TbAl2 [P6/mmm] was studied in r2SCAN, where its formation energy equals -0.56 eV per atom.